According to r2SCAN+rVV10, silicon dioxide (SiO₂) (P2₁/c, monoclinic) has a bulk elastic modulus of 30 GPa. Measurements on SiO2 (amorphous, silica glass) find a bulk modulus of 37 GPa.

According to PBEsol, from the optical spectrum, Ga₃Li₂ (P4/mbm, tetragonal) (wavelength: 300, thickness: 10) has a plasma frequency of the Drude term of 6.84 eV.

At the DFT-HSE06 level, zinc tetracyanonickelate(II) (ZnNi(CN)₄) (P4₂/mmc, tetragonal) shows a calculated direct gap Eg^dir of 5.41 eV.

According to a symmetry test for piezoelectricity, strontium bromoiodide (SrIBr) (Pnma, orthorhombic) has a maximum piezoelectric energy-harvesting FOM (e31,f)²/(ε_0ε_r) of 0.0 GPa, a dh of 0.0 pC/N, a maximum shear-mode piezoelectric charge coefficient of 0.0 pC/N and a k²_max (thickness-shear mode) of 0.0 %.